{"compound": "Nb5Rh", "space_group": "Cmmm", "method": "PBEsol", "volume per atom [Å^3/atom]": 16.8}